With LDA, we obtain for the (100) surface of Ga5N2P2As (space group Imm2) (5.5 Å film) an electron affinity of 4.85 eV.